Computed values

In2NP (P3m1), neutral In vacancy (site 4 of 6), 36-atom cell by GGA-PBEsol (remark: doubtful: the moment doesn't fit the electron count, so bands are partly filled on this k-mesh) -> total spin moment ms of the cell 1.175 μ_B, maximum local spin moment 0.453 μ_B
intermetallic HfNbAg (P4/nmm) by PBEsol+DMFT -> largest long-lived d-shell local moment in the paramagnetic state 0.092 μ_B, max. d-shell μ_inst 1.740 μ_B, m*/m_band 1.062
ScIn3AlN5 (Imm2) by DFT-LDA -> electron band mass 0.13 mₑ
Sc2N (scandium nitride) (P63mc), (11-20)-oriented surface, t_film = 6.4 Å by HSE06 hybrid DFT -> calculated bandgap energy 0.00 eV
CuBS2 (I-42d), Ti substituting for Cu, 25% Ti by DFT-LDA (remark: doubtful: the moment doesn't fit the electron count, so bands are partly filled on this k-mesh) -> total spin moment ms of the cell 2.579 μ_B, maximum local spin moment 1.270 μ_B
ordered GaTe0.25S0.75 (Cm), 2D sheet, 1L by HISS+SOC -> calculated direct band gap 2.570 eV
ordered In0.75Ga0.25P0.25Sb0.75(010) surface (Cm), t_film = 4.4 Å by SevenNet-l3i5 (machine-learned potential) -> surface energy γ 0.34 J/m2
Ni6Zn2N (nickel zinc nitride) (Fm-3m), (111)-oriented surface, t_film = 8.3 Å by HSE06 hybrid DFT -> calculated bandgap energy 0.00 eV